Calculations on SiGe (space group F-43m) doped with 7.3×10²⁰ cm⁻³ Be occupying 3.12% of the Si sublattice (ordered alloy, periodic array of neutral dopants, at the undoped r2SCAN lattice, no spin-orbit coupling) with HSE06 on r2SCAN geometries (remark: this method missed its lab check) yield an optical effective mass m*_opt (undoped host, rigid bands, same hole concentration) of 0.349 mₑ and an unscreened Drude plasma frequency of the pure host with equivalent rigid-band hole doping of 2.41 eV.

Calculations on the fourth transition state in the aqueous cleavage of the In-O bond of In(OH)2(H2O)-OSi(OH)3 (a cluster model of a silicate of In) by H2O2 (keeping its O-O bond) (3 further explicit waters, etchant at 1 mol/L, a path on which the metal first binds the new group; at this point: In-O breaks) with ωB97M-V/SMD//B3LYP-D4 (remark: a structure keeps a stray imaginary mode) yield an In-O Wiberg bond order (bond to the leaving group) of 0.05, a charge of the central In in Knizia's intrinsic atomic orbital scheme of 1.58 e and an intrinsic atomic orbital (IAO) charge of the departing oxygen of -0.93 e.